First-principles data

(101)-oriented alpha-cristobalite SiO<sub>2</sub> with 4.9 Q3 Si-OH surface sites per nm², band of the wag of CH2 bonded to two C (mixed with the wag of CH2 bonded to C and N; bend of OH bonded to Si; the higher in wavenumber of 2 such; one mode per cell) at the reacting site after the step O-H* + SiMe3(NC4H8) → O-SiMe2(NC4H8)* + CH4, 1.6 nm² supercell by r2SCAN+rVV10 (remark: not checked against measurements; the product may have lower forms) -> surface-normal component of the infrared intensity per cell 9.5 km/mol